Relaxed structures from a DFT study of a Ga dangling bond (backed by three N) near the interface of SiO2 on the polar faces of GaN

They can include metastable forms and reference structures, such as a clean host or a free molecule. Learned potentials proposed many of the starting structures, and made any amorphous part.

A reaction's end (Ga79H7N75O73SSi33, net moment 1 μB), relaxed in r2SCAN:
268
Lattice="11.4786 0 0 -0.4415 11.4701 0 0.483 -0.349 25.1699" pbc="T T T"
N 2.314 8.882 0.429
N 8.476 7.243 0.519
N 4.614 11.149 0.588
N 9.396 4.22 0.693
N 6.267 4.921 0.735
N 3.239 5.771 0.713
N 0.13 6.515 0.714
N 5.43 8.051 0.681
N 1.907 0.498 0.841
N 1.029 3.511 0.841
N 10.729 9.603 0.819
N 7.743 10.39 0.827
N 10.334 1.225 0.897
N 7.215 1.965 0.881
N 4.129 2.766 0.954
Ga 4.09 9.386 1.209
Ga 3.742 0.924 1.334
Ga 8.031 5.469 1.268
Ga 1.894 7.097 1.26
Ga 10.273 7.776 1.254
Ga 7.215 8.589 1.326
Ga 1.046 10.129 1.319
Ga 6.779 0.152 1.369
Ga 8.995 2.47 1.428
Ga 2.781 4.037 1.437
Ga 11.137 4.776 1.36
Ga 5.015 6.241 1.367
Ga 0.583 1.747 1.49
Ga 5.9 3.227 1.516
Ga 9.473 10.927 1.486
N 1.917 7.092 3.239
N 10.272 7.823 3.24
N 4.112 9.363 3.209
N 6.775 0.17 3.328
N 3.705 0.94 3.314
N 11.166 4.772 3.315
N 8.081 5.543 3.254
N 5.007 6.302 3.307
N 7.211 8.583 3.274
N 1.045 10.116 3.276
N 0.606 1.731 3.408
N 8.973 2.488 3.378
N 5.893 3.24 3.427
N 2.788 4.028 3.368
N 9.438 10.894 3.407
Ga 1.939 0.431 3.945
Ga 3.236 5.824 3.948
Ga 0.141 6.571 3.901
Ga 8.53 7.309 3.936
Ga 5.435 8.096 3.916
Ga 2.372 8.857 3.923
Ga 10.762 9.588 3.941
Ga 4.568 11.127 3.945
Ga 10.31 1.222 4.009
Ga 7.214 1.948 4.001
Ga 4.11 2.729 3.991
Ga 1.019 3.527 3.996
Ga 9.398 4.29 3.964
Ga 6.338 5.046 3.978
Ga 7.655 10.364 3.96
N 1.929 0.444 5.893
N 7.205 1.97 5.936
N 4.114 2.751 5.939
N 1.021 3.525 5.928
N 9.402 4.303 5.915
N 6.333 5.058 5.924
N 3.25 5.826 5.896
N 0.153 6.578 5.869
N 8.534 7.331 5.898
N 5.455 8.099 5.887
N 2.38 8.867 5.884
N 10.772 9.612 5.892
N 7.657 10.376 5.911
N 4.575 11.142 5.909
N 10.313 1.224 5.951
Ga 3.687 0.951 6.535
Ga 0.622 1.727 6.544
Ga 8.969 2.511 6.533
Ga 2.785 4.051 6.541
Ga 11.175 4.803 6.545
Ga 1.917 7.086 6.527
Ga 10.302 7.84 6.539
Ga 1.055 10.139 6.533
Ga 9.434 10.883 6.521
Ga 6.785 0.184 6.56
Ga 5.894 3.272 6.554
Ga 8.083 5.565 6.595
Ga 5.01 6.324 6.571
Ga 7.216 8.601 6.563
Ga 4.142 9.362 6.557
N 6.8 0.2 8.517
N 3.692 0.969 8.485
N 0.641 1.726 8.499
N 8.956 2.519 8.461
N 5.895 3.29 8.503
N 2.768 4.072 8.475
N 11.176 4.801 8.492
N 5.017 6.322 8.538
N 1.924 7.092 8.471
N 10.299 7.863 8.491
N 7.225 8.617 8.528
N 4.162 9.368 8.528
N 1.075 10.163 8.49
N 9.448 10.893 8.461
N 8.072 5.569 8.558
Ga 10.301 1.242 9.003
Ga 4.098 2.795 9.05
Ga 7.207 2.005 9.138
Ga 1.023 3.531 9.139
Ga 9.413 4.279 9.145
Ga 0.157 6.595 9.117
Ga 2.366 8.857 9.116
Ga 10.793 9.644 9.117
Ga 4.583 11.187 9.108
Ga 1.958 0.458 9.176
Ga 6.31 5.047 9.249
Ga 3.239 5.83 9.184
Ga 8.546 7.35 9.197
Ga 5.488 8.078 9.196
Ga 7.704 10.399 9.162
N 10.285 1.275 10.893
N 4.053 2.833 10.932
N 0.148 6.613 11.038
N 7.174 2.009 11.097
N 0.978 3.499 11.114
N 9.405 4.252 11.075
N 3.24 5.826 11.115
N 2.406 8.874 11.061
N 10.868 9.669 11.058
N 7.772 10.427 11.118
N 4.577 11.209 11.084
N 8.535 7.354 11.162
N 5.494 8.093 11.216
N 1.996 0.489 11.26
N 6.284 5.027 11.28
Ga 4.162 9.402 11.457
Ga 0.521 1.682 11.57
Ga 9.58 10.985 11.636
Ga 6.831 0.213 11.713
Ga 3.81 1.12 11.724
Ga 8.969 2.471 11.702
Ga 5.774 3.185 11.717
Ga 11.164 4.838 11.676
Ga 10.337 7.882 11.691
Ga 2.756 4.049 11.776
Ga 8.109 5.529 11.776
Ga 1.141 10.126 11.819
Ga 1.908 7.076 11.857
Ga 7.27 8.67 11.867
Ga 4.937 6.311 11.967
O 10.911 0.204 13.198
O 4.879 2.042 13.19
H 2.737 3.927 13.293
O 6.587 -0.124 13.449
O 8.989 1.958 13.452
O 11.139 5.225 13.454
O 8.452 5.369 13.542
O 1.49 9.714 13.605
O 7.22 8.93 13.675
O 4.801 6.266 13.801
S 10.16 8.739 13.828
H 0.018 9.078 13.921
Si 9.816 0.833 14.267
Si 9.819 5.188 14.351
Si 6.983 10.361 14.402
H 10.14 7.63 14.692
Si 4.913 2.376 14.801
O 8.402 11.098 14.781
O 6.081 3.522 14.916
O 3.155 7.984 14.877
Si 2.396 9.408 14.913
O 3.519 10.573 14.934
Si 3.918 6.566 15.12
O 3.442 2.871 15.265
O 9.823 3.897 15.289
O 2.751 5.426 15.32
O 10.633 1.449 15.53
O 9.863 6.435 15.471
O 6.044 10.216 15.731
O 5.325 1.15 15.761
O 0.881 3.44 15.78
Si 2.421 3.952 15.917
Si 4.67 11.031 15.989
Si 10.841 2.955 16.098
O 7.469 5.603 16.077
Si 6.797 4.112 16.248
O 1.48 9.448 16.234
O 4.784 6.654 16.539
Si 8.633 6.654 16.526
O 8.313 8.253 16.616
O 7.818 3.033 16.873
O 10.489 9.759 16.87
O 5.606 4.312 17.332
O 2.669 4.002 17.491
Si 9.018 9.449 17.489
Si 0.499 9.506 17.497
O 4.118 10.72 17.475
O 10.325 3.03 17.654
O 8.058 10.737 17.699
Si 5.266 5.807 17.868
O 9.157 6.238 17.989
Si 8.773 2.963 18.19
O 0.546 8.101 18.321
O 0.935 10.731 18.481
O 6.614 6.272 18.709
Si 2.734 4.758 18.895
O 4.056 5.707 18.931
Si 7.948 0.075 19.019
O 8.521 1.577 18.959
O 9.367 8.983 19.005
Si 4.355 11.183 19.011
O 6.359 0.07 19.123
O 1.437 5.697 19.118
O 8.319 4.161 19.208
Si 8.122 5.775 19.154
O 3.97 1.082 19.279
Si 0.987 7.175 19.585
O 2.82 3.552 19.943
Si 1.149 -0.254 20.026
O 3.923 9.954 19.994
O 1.638 1.261 20.321
Si 3.095 2.008 20.293
O 2.271 7.871 20.278
Si 9.417 9.934 20.331
O 8.062 10.802 20.354
O 10.618 11.016 20.35
O 8.584 6.468 20.535
O 11.23 6.962 20.632
Si 2.802 9.251 20.939
O 1.542 10.262 21.02
Si 9.791 7.229 21.315
O 9.561 8.824 21.472
O 3.954 2.162 21.65
O 5.36 0.034 22.316
O 3.235 8.896 22.466
Si 4.852 1.476 22.788
O 9.698 6.705 22.868
O 5.758 8.972 23.386
O 6.073 2.248 23.535
O 4.928 4.468 23.509
O 11.101 4.576 23.536
O 1.101 7.678 23.523
O 9.793 2.237 23.615
O 8.38 4.411 23.618
O 2.344 5.083 23.551
O 1.147 1.216 23.719
O 7.005 6.581 23.658
O 7.813 -0.232 23.782
O 4.314 6.92 23.794
Si 2.284 8.717 23.787
O 8.365 8.654 23.807
Ga 5.627 10.711 23.764
O 9.941 10.674 23.801
O 3.729 1.052 23.948
Ga 0.768 5.916 23.925
O 1.67 10.23 23.857
Si 9.811 3.778 24.039
Ga 6.621 4.014 23.954
Si 8.556 7.07 23.954
Ga 10.883 0.913 24.095
Si 3.796 5.402 24.087
Si 5.764 7.578 24.081
Si 8.475 10.19 24.225
Si 2.336 0.306 24.253
H 7.674 1.586 25.025
H 1.521 3.115 24.987
H 11.157 9.37 24.972
H 4.683 2.448 25.108

A reaction's end (Ga79H7N75O73SSi33, net moment 1 μB), relaxed in r2SCAN:
268
Lattice="11.4786 0 0 -0.4415 11.4701 0 0.483 -0.349 25.1699" pbc="T T T"
N 2.307 8.891 0.427
N 8.468 7.249 0.511
N 4.606 11.159 0.588
N 9.39 4.228 0.693
N 6.26 4.929 0.732
N 3.232 5.78 0.711
N 0.123 6.523 0.713
N 5.423 8.06 0.678
N 1.901 0.508 0.842
N 1.022 3.518 0.841
N 10.722 9.611 0.818
N 7.735 10.398 0.827
N 10.327 1.233 0.897
N 7.209 1.972 0.88
N 4.124 2.773 0.954
Ga 10.265 7.784 1.249
Ga 4.083 9.395 1.205
Ga 3.736 0.932 1.334
Ga 8.025 5.478 1.263
Ga 1.887 7.106 1.256
Ga 7.209 8.596 1.321
Ga 1.04 10.137 1.315
Ga 6.772 0.16 1.368
Ga 8.989 2.478 1.427
Ga 2.775 4.045 1.433
Ga 11.13 4.784 1.358
Ga 5.009 6.25 1.363
Ga 0.576 1.754 1.489
Ga 5.895 3.235 1.512
Ga 9.466 10.935 1.484
N 1.913 7.099 3.236
N 10.266 7.83 3.236
N 4.107 9.37 3.206
N 6.77 0.175 3.329
N 3.7 0.945 3.315
N 11.161 4.777 3.315
N 8.076 5.549 3.251
N 5.003 6.309 3.304
N 7.206 8.589 3.271
N 1.039 10.123 3.275
N 0.601 1.736 3.409
N 8.969 2.493 3.377
N 5.89 3.246 3.425
N 2.784 4.034 3.366
N 9.434 10.9 3.407
Ga 1.933 0.436 3.946
Ga 3.232 5.832 3.941
Ga 0.136 6.579 3.894
Ga 8.524 7.314 3.931
Ga 5.431 8.103 3.913
Ga 2.367 8.864 3.92
Ga 10.757 9.594 3.939
Ga 4.564 11.132 3.944
Ga 10.306 1.227 4.009
Ga 7.211 1.954 4
Ga 4.107 2.735 3.986
Ga 1.015 3.532 3.993
Ga 9.391 4.294 3.961
Ga 6.334 5.052 3.974
Ga 7.651 10.369 3.96
N 1.925 0.447 5.897
N 7.204 1.973 5.936
N 4.115 2.754 5.934
N 1.02 3.528 5.928
N 9.396 4.303 5.914
N 6.331 5.061 5.922
N 3.249 5.834 5.889
N 0.149 6.585 5.862
N 8.53 7.333 5.894
N 5.452 8.106 5.885
N 2.377 8.873 5.881
N 10.768 9.617 5.892
N 7.656 10.379 5.913
N 4.572 11.144 5.908
N 10.311 1.227 5.952
Ga 3.685 0.955 6.53
Ga 0.618 1.73 6.547
Ga 8.968 2.509 6.538
Ga 2.789 4.057 6.526
Ga 11.17 4.809 6.53
Ga 1.914 7.092 6.52
Ga 10.296 7.845 6.533
Ga 1.05 10.14 6.536
Ga 9.432 10.888 6.525
Ga 6.782 0.187 6.559
Ga 5.894 3.275 6.552
Ga 8.08 5.569 6.594
Ga 5.01 6.331 6.565
Ga 7.213 8.603 6.563
Ga 4.138 9.365 6.559
N 6.797 0.201 8.515
N 3.692 0.971 8.48
N 0.64 1.732 8.512
N 8.959 2.508 8.469
N 5.898 3.29 8.503
N 2.781 4.079 8.458
N 11.169 4.807 8.474
N 5.023 6.331 8.53
N 1.923 7.096 8.461
N 10.291 7.865 8.483
N 7.225 8.614 8.529
N 4.156 9.369 8.533
N 1.069 10.158 8.497
N 9.448 10.896 8.469
N 8.072 5.57 8.56
Ga 10.3 1.236 9.028
Ga 4.1 2.796 9.046
Ga 7.206 2.002 9.147
Ga 1.032 3.557 9.102
Ga 9.411 4.274 9.138
Ga 0.152 6.599 9.097
Ga 2.362 8.855 9.127
Ga 10.783 9.638 9.128
Ga 4.581 11.189 9.107
Ga 1.965 0.45 9.164
Ga 6.306 5.05 9.246
Ga 3.247 5.838 9.166
Ga 8.547 7.349 9.204
Ga 5.489 8.084 9.202
Ga 7.699 10.399 9.159
N 10.313 1.264 10.938
N 4.054 2.834 10.929
N 0.152 6.615 11.005
N 7.179 2.002 11.107
N 1 3.546 11.075
N 9.404 4.238 11.062
N 3.249 5.844 11.086
N 2.392 8.863 11.077
N 10.847 9.652 11.07
N 7.761 10.424 11.102
N 4.567 11.211 11.076
N 8.545 7.347 11.18
N 5.498 8.107 11.229
N 1.998 0.483 11.258
N 6.271 5.03 11.273
Ga 0.577 1.738 11.449
Ga 4.15 9.409 11.468
Ga 6.826 0.202 11.718
Ga 3.813 1.121 11.728
Ga 8.975 2.464 11.733
Ga 5.777 3.184 11.72
Ga 11.155 4.849 11.652
Ga 10.348 7.87 11.708
Ga 9.556 10.964 11.663
Ga 2.775 4.074 11.759
Ga 8.099 5.514 11.766
Ga 1.904 7.063 11.79
Ga 7.282 8.674 11.878
Ga 1.106 10.121 11.851
Ga 4.934 6.325 11.967
O 4.886 2.034 13.187
O 10.744 -0.051 13.3
H 2.745 3.969 13.278
H 1.789 6.959 13.307
O 11.077 5.236 13.422
O 6.112 11.232 13.426
O 8.966 1.889 13.46
O 8.379 5.233 13.521
O 1.45 9.708 13.605
O 7.392 8.931 13.685
O 4.752 6.355 13.798
S 10.557 8.425 13.98
H 0.111 7.568 14.119
Si 9.755 0.761 14.318
Si 9.76 5.199 14.331
Si 6.967 10.312 14.435
Si 4.917 2.373 14.801
O 6.067 3.534 14.906
Si 2.33 9.448 14.933
O 3.441 10.629 14.942
O 8.289 11.128 14.943
O 3.123 8.038 14.986
Si 3.889 6.611 15.144
O 3.446 2.871 15.267
O 9.835 3.931 15.301
O 2.751 5.435 15.331
O 9.76 6.506 15.354
O 10.635 1.452 15.5
O 5.354 1.136 15.737
O 5.949 10.122 15.699
O 0.887 3.436 15.765
Si 2.423 3.955 15.92
O 7.421 5.646 16.05
Si 4.632 11.024 15.978
Si 10.843 2.954 16.078
Si 6.783 4.142 16.233
O 1.409 9.518 16.247
O 4.772 6.672 16.549
Si 8.588 6.72 16.459
O 8.255 8.312 16.603
O 7.818 3.072 16.851
O 10.424 9.839 16.91
O 5.594 4.324 17.323
O 2.657 4.003 17.497
Si 8.949 9.496 17.496
Si 0.438 9.565 17.513
O 4.103 10.753 17.479
O 10.326 3.012 17.635
O 7.965 10.764 17.725
Si 5.256 5.817 17.869
O 9.136 6.287 17.917
Si 8.772 2.986 18.168
O 0.495 8.15 18.323
O 0.898 10.777 18.503
O 6.606 6.287 18.698
Si 2.711 4.78 18.892
O 4.047 5.708 18.935
Si 4.755 -0.238 19.013
Si 7.896 0.121 19.044
O 8.489 1.616 18.956
O 9.296 9.016 19.012
O 1.422 5.739 19.083
Si 8.131 5.813 19.106
O 6.308 0.143 19.166
O 8.346 4.201 19.173
O 3.907 1.123 19.262
Si 0.966 7.213 19.566
Si 1.109 -0.225 20.05
O 2.765 3.585 19.96
O 3.882 10.005 19.997
Si 3.054 2.04 20.301
O 2.255 7.904 20.254
Si 9.369 9.965 20.337
O 1.602 1.285 20.364
O 8.022 10.847 20.375
O 10.576 11.042 20.364
O 8.59 6.498 20.492
O 11.225 6.994 20.631
Si 2.77 9.28 20.934
O 1.498 10.276 21.036
Si 9.778 7.256 21.297
O 9.533 8.848 21.471
O 3.943 2.183 21.643
O 5.345 0.05 22.316
O 3.215 8.907 22.455
Si 4.838 1.495 22.782
O 9.677 6.717 22.847
O 5.742 8.985 23.387
O 6.062 2.261 23.531
O 4.919 4.482 23.506
O 11.089 4.59 23.535
O 1.089 7.69 23.526
O 9.784 2.247 23.615
O 8.372 4.425 23.621
O 2.334 5.092 23.551
O 1.136 1.226 23.723
O 6.991 6.59 23.652
O 7.803 -0.222 23.783
O 4.3 6.933 23.792
Si 2.275 8.728 23.782
O 8.349 8.662 23.809
Ga 5.616 10.726 23.759
O 9.931 10.682 23.803
O 3.716 1.072 23.945
Ga 6.612 4.026 23.95
Ga 0.759 5.927 23.921
Si 8.545 7.077 23.944
O 1.664 10.242 23.86
Si 9.802 3.789 24.038
Ga 10.872 0.922 24.093
Si 3.787 5.414 24.084
Si 5.752 7.59 24.077
Si 8.464 10.198 24.224
Si 2.328 0.318 24.253
H 7.669 1.592 25.024
H 1.514 3.121 24.987
H 11.15 9.379 24.97
H 4.677 2.453 25.108

A reaction's end (Ga79H7N75O73SSi33, net moment 1 μB), relaxed in HSE06:
268
Lattice="11.4786 0 0 -0.4415 11.4701 0 0.483 -0.349 25.1699" pbc="T T T"
N 8.454 7.226 0.516
N 2.298 8.882 0.453
N 4.588 11.138 0.612
N 9.378 4.208 0.708
N 3.219 5.759 0.719
N 0.116 6.507 0.723
N 5.405 8.036 0.698
N 6.242 4.903 0.753
N 10.704 9.588 0.835
N 1.888 0.489 0.855
N 10.307 1.212 0.915
N 7.192 1.948 0.906
N 1.004 3.493 0.856
N 7.714 10.374 0.855
N 4.103 2.742 0.967
Ga 4.069 9.374 1.229
Ga 8.008 5.455 1.27
Ga 1.877 7.088 1.271
Ga 10.25 7.759 1.26
Ga 7.194 8.568 1.331
Ga 1.021 10.119 1.327
Ga 6.753 0.135 1.39
Ga 3.715 0.905 1.361
Ga 8.971 2.456 1.442
Ga 2.759 4.018 1.437
Ga 11.119 4.765 1.367
Ga 4.992 6.225 1.377
Ga 0.557 1.728 1.504
Ga 5.872 3.207 1.528
Ga 9.448 10.912 1.499
N 10.245 7.792 3.247
N 4.085 9.334 3.225
N 6.745 0.136 3.348
N 3.672 0.907 3.337
N 11.141 4.742 3.323
N 8.052 5.512 3.258
N 4.979 6.273 3.316
N 1.893 7.064 3.252
N 7.184 8.551 3.282
N 1.015 10.088 3.286
N 0.577 1.694 3.422
N 8.945 2.454 3.392
N 5.861 3.207 3.44
N 2.76 3.995 3.369
N 9.411 10.861 3.42
Ga 3.209 5.787 3.949
Ga 0.115 6.539 3.906
Ga 8.501 7.276 3.937
Ga 5.407 8.065 3.924
Ga 2.342 8.832 3.933
Ga 10.735 9.556 3.948
Ga 1.905 0.393 3.968
Ga 10.283 1.185 4.024
Ga 7.184 1.915 4.008
Ga 4.076 2.696 4.003
Ga 0.994 3.49 3.997
Ga 9.369 4.256 3.964
Ga 6.308 5.013 3.98
Ga 7.629 10.33 3.971
Ga 4.538 11.095 3.963
N 1.889 0.387 5.918
N 7.168 1.921 5.942
N 0.993 3.469 5.927
N 9.366 4.252 5.913
N 6.297 5.01 5.925
N 3.221 5.771 5.894
N 0.123 6.53 5.878
N 8.501 7.283 5.898
N 5.42 8.057 5.895
N 2.344 8.834 5.894
N 10.742 9.562 5.899
N 7.63 10.329 5.924
N 4.539 11.097 5.924
N 10.282 1.169 5.969
N 4.07 2.7 5.952
Ga 8.934 2.457 6.531
Ga 5.852 3.222 6.549
Ga 11.144 4.739 6.527
Ga 1.901 7.045 6.507
Ga 10.266 7.796 6.536
Ga 9.41 10.824 6.542
Ga 6.75 0.134 6.564
Ga 3.645 0.899 6.554
Ga 0.59 1.678 6.563
Ga 2.745 4.002 6.555
Ga 8.047 5.515 6.585
Ga 4.976 6.278 6.568
Ga 7.184 8.552 6.565
Ga 4.106 9.318 6.57
Ga 1.009 10.087 6.572
N 1.924 7.045 8.438
N 6.761 0.135 8.518
N 3.637 0.898 8.504
N 0.604 1.663 8.519
N 8.917 2.448 8.456
N 5.84 3.223 8.494
N 2.714 4.01 8.496
N 11.139 4.714 8.468
N 8.026 5.506 8.547
N 4.979 6.271 8.531
N 10.26 7.795 8.49
N 7.196 8.553 8.527
N 4.122 9.314 8.542
N 1.01 10.089 8.547
N 9.431 10.806 8.49
Ga 10.265 1.169 9.006
Ga 0.155 6.518 9.001
Ga 7.16 1.944 9.123
Ga 4.046 2.724 9.055
Ga 9.369 4.215 9.111
Ga 2.329 8.798 9.14
Ga 4.543 11.131 9.119
Ga 1.903 0.389 9.227
Ga 0.971 3.455 9.178
Ga 6.255 4.98 9.223
Ga 3.207 5.77 9.182
Ga 8.508 7.278 9.191
Ga 5.458 8.026 9.192
Ga 10.744 9.54 9.205
Ga 7.67 10.338 9.158
N 10.23 1.176 10.881
N 3.984 2.748 10.936
N 0.215 6.511 10.872
N 9.353 4.191 11.042
N 7.119 1.948 11.072
N 3.222 5.753 11.119
N 2.373 8.812 11.091
N 7.739 10.362 11.105
N 4.536 11.148 11.099
N 0.89 3.418 11.195
N 6.204 4.947 11.228
N 8.504 7.257 11.169
N 5.484 8.052 11.202
N 10.786 9.479 11.244
N 1.926 0.395 11.287
Ga 4.132 9.34 11.462
Ga 8.918 2.407 11.65
Ga 11.096 4.827 11.588
Ga 6.798 0.152 11.694
Ga 3.744 1.039 11.73
Ga 0.431 1.563 11.691
Ga 5.713 3.11 11.707
Ga 8.009 5.429 11.733
Ga 10.342 7.589 11.669
Ga 9.535 10.902 11.662
Ga 2.707 3.978 11.783
Ga 1.886 7.006 11.812
Ga 4.921 6.273 11.938
Ga 7.268 8.611 11.867
Ga 1.087 10.024 11.937
O 10.588 6.005 13.039
O 10.965 0.324 13.165
O 4.86 2.02 13.197
H 2.718 3.826 13.305
O 8.938 1.964 13.407
O 6.207 11.28 13.431
O 8.148 5.171 13.513
O 7.41 8.922 13.658
O 1.457 9.732 13.687
O 4.874 6.463 13.761
Si 9.826 0.911 14.232
Si 9.547 5.511 14.201
Si 7.085 10.335 14.383
O 8.511 11.096 14.716
Si 4.934 2.353 14.81
O 6.008 3.585 14.898
O 3.057 7.96 14.914
O 10.12 4.219 14.954
Si 2.37 9.431 14.965
O 3.596 10.508 14.954
Si 3.968 6.628 15.082
O 2.982 5.33 15.178
O 9.441 6.806 15.165
O 3.487 2.782 15.383
O 10.565 1.657 15.455
O 0.993 3.414 15.633
O 5.433 1.121 15.712
O 6.137 10.2 15.703
Si 10.899 3.18 15.91
Si 2.496 3.959 15.89
O 7.265 5.82 16.014
S 0.513 6.647 16.011
Si 4.758 11.007 15.972
Si 6.729 4.275 16.172
Si 8.413 6.929 16.387
O 1.585 9.618 16.357
O 4.759 6.756 16.533
O 7.892 3.3 16.704
O 8.169 8.513 16.654
H 1.575 6.633 16.814
O 10.516 9.824 16.88
H 11.15 6.513 17.039
O 5.593 4.405 17.323
O 10.355 3.332 17.448
O 2.568 4.195 17.466
Si 0.52 9.64 17.543
Si 9.025 9.623 17.489
O 4.264 10.763 17.492
O 8.129 10.958 17.675
Si 5.262 5.909 17.85
O 9.072 6.431 17.785
Si 8.829 3.191 18.029
O 0.603 8.32 18.502
O 0.883 10.916 18.493
O 6.601 6.4 18.676
O 8.577 1.808 18.804
Si 2.735 4.872 18.903
O 4.059 5.812 18.916
Si 4.895 -0.201 19.019
Si 8.023 0.305 18.978
Si 8.142 5.951 19.032
O 9.354 9.17 19.013
O 6.433 0.262 19.137
O 8.383 4.349 19.083
O 1.47 5.835 19.23
O 3.992 1.124 19.279
Si 1.048 7.328 19.703
O 2.898 3.627 19.895
O 4.054 10.033 20.019
Si 1.196 -0.133 20.054
O 1.664 1.39 20.339
Si 3.14 2.085 20.279
O 8.163 11.079 20.326
O 8.646 6.618 20.403
O 2.364 7.974 20.372
Si 9.434 10.091 20.351
O 10.703 11.078 20.481
O 11.265 7.13 20.718
Si 2.911 9.373 20.975
O 1.679 10.414 20.997
Si 9.775 7.359 21.297
O 9.475 8.942 21.47
O 3.989 2.217 21.645
O 5.365 0.066 22.343
O 3.273 9.011 22.523
Si 4.833 1.499 22.802
O 9.629 6.752 22.813
O 5.752 8.976 23.421
O 4.933 4.52 23.499
O 1.153 7.662 23.518
O 6.029 2.269 23.584
O 9.789 2.257 23.622
O 8.364 4.433 23.649
O 11.058 4.624 23.555
O 2.337 5.058 23.564
O 6.969 6.582 23.668
O 7.786 -0.232 23.826
O 1.115 1.21 23.753
O 4.27 6.944 23.815
Si 2.296 8.732 23.807
O 8.331 8.651 23.84
Ga 5.601 10.715 23.786
O 9.904 10.672 23.843
O 3.688 1.05 23.931
Ga 0.777 5.916 23.933
Si 8.522 7.065 23.947
O 1.619 10.22 23.891
Ga 6.603 4.028 23.972
Ga 10.849 0.912 24.11
Si 9.794 3.793 24.055
Si 3.782 5.411 24.093
Si 5.735 7.579 24.1
Si 2.307 0.298 24.267
Si 8.442 10.182 24.258
H 1.495 3.086 25.005
H 11.133 9.363 24.991
H 7.646 1.564 25.052
H 4.67 2.407 25.123
